Calculated properties

We ran SCAN on a (100) film of tantalum arsenide (TaAs) (around 9 angstroms thick, outermost arsenic swapped out for silicon) and found that its vacuum work function is 4.72 eV.
We ran PET-MAD-S 1.6 (machine-learned potential) on the (11-20) surface of CuAl in R-3m (4.1 Å film) and found that its γ_surf is 1.54 J/m².
We ran HSE06@PBE on the (11-20) surface of SnSiC2 in R3m (5.0 Å film) and found that its computed direct band gap is 0.786 eV.
We ran MACE-MPA-0 (machine-learned potential) on a (001) slab of sodium magnesium arsenide (NaMgAs) in #129 (21.6-Å-thick slab) and found that its γ_surf is 0.27 J/m².
We ran PBE+D3 on a (11-20) slab of gallium oxide (Ga2O3) in #148 (7.6-Å-thick slab) and found that its CBM depth below vacuum is 5.70 eV. As measured, Ga2O3 (β) has an electron affinity of 4 eV (bulk).
We ran DFT (PBEsol) on a (001) slab of face-centered cubic Ru (15.1-Å-thick slab) and found that its average nearest-neighbor distance ⟨dNN⟩ is 2.599 Å, its distance between the top and bottom atomic planes of the slab is 13.02 Å and its shortest interatomic contact is 2.575 Å.
When a (001) film of Y2Al3As2 (about 14 Å thick (on the ordered crystal's own axes), with P for the outermost As) is calculated with PW91, the vacuum work function is 3.50 eV.
We ran DFT (r2SCAN) on a (100) slab of zirconium titanium platinum silicide (ZrTiPt2Si2) in #31 (3.8-Å-thick slab) and found that its average nearest-neighbor distance ⟨dNN⟩ is 2.532 Å, its distance between the top and bottom atomic planes of the slab is 2.545 Å and its shortest interatomic contact is 2.465 Å.
We ran DFT (r2SCAN) on Ti substituting for Bi in Cs2AgBiCl6 double perovskite in Fm-3m (1 in 4) and found that its M_tot per cell is 1 μB and its highest spin magnetic moment among all atomic sites is 0.933 μB.
We ran PBE+D3(BJ) on a phosphorus-on-tellurium substitution in Ga3InTeSe3 in #156 (biaxially strained by -0.75% in the ordered crystal's own (0001) plane, 1 out of 4) and found that its lattice constant a is 3.883 Å, its c-axis lattice parameter is 16.13 Å, its average bond length at the dopant site (3 nearest neighbors) is 2.319 Å and its volumetric strain based on volume per atom is -2.285 %.
When an oxygen-on-nitrogen substitution (next to 3 Hf and 3 Zr) in Zr2Hf2CN3 in #166 (16.7% O doping) is calculated with r2SCAN+rVV10, the density of states within about 0.4 eV of the Fermi energy is 0.286 states/eV per atom.
When a sheet of CdSnCl4 is calculated with HSE06@PBE, the computed Eg is 3.94 eV.